Simulation summary

rev-vdW-DF2 predicts that Ti(CH3CH(CH2)CH3)(N(CH3)2)2Cl adsorbed on Al-terminated γ-TiAl(110) has a d_max(C-C) within the adsorbate of 1.55 Å, a longest Ti–N bond in the adsorbed species of 2.39 Å, a d(C–N) in the adsorbate of 1.48 Å and a d(Ti–Cl) in the adsorbate of 2.42 Å.
rev-vdW-DF2 gives cyclo-CH(CH2CH3)CH2CH2CH2CH2_ads at the Rh(111) surface a d_max(C-C) within the adsorbate of 1.55 Å and a d(C–H) in the adsorbate of 1.14 Å.
rev-vdW-DF2 gives CH3C(CH2)CH3/NiAl(110) with mixed Al/Ni termination a d_max(C-C) within the adsorbate of 1.50 Å.
rev-vdW-DF2 predicts that the Ti(CH3CH(CH2)CH3)Br3 adsorbate on the Al-terminated Al3Ti(110) slab has a d_max(C-C) within the adsorbate of 1.56 Å.
rev-vdW-DF2 predicts that BHOC(CF3)(CHC(CF3)(O))* on Ir(211) has a d_max(C-C) within the adsorbate of 1.53 Å and a longest C–F bond in the adsorbed species of 1.37 Å.
rev-vdW-DF2 predicts that Ta(cyclo[CCHCHCHCH])(CO)4 adsorbed on Al-terminated Al3Ta(110) has a d_max(C-C) within the adsorbate of 1.50 Å and a longest C–O bond in the adsorbed species of 1.35 Å.
rev-vdW-DF2 gives Cu(hfac)2 adsorbed on Al-terminated θ-CuAl2(001) precovered with 2.7 CH3 per nm² (1.83 nm² cell, hfac: hexafluoroacetylacetonate) (remark: the surface itself rearranges; it may split as it lands) a d_max(C-C) within the adsorbate of 1.53 Å and a longest C–F bond in the adsorbed species of 1.38 Å.
rev-vdW-DF2 predicts that Sc(cyclo[C(CH2)CHCHCHCH])(MeCp) adsorbed on Al/Sc-terminated Al3Sc(111) has a d_max(C-C) within the adsorbate of 1.50 Å.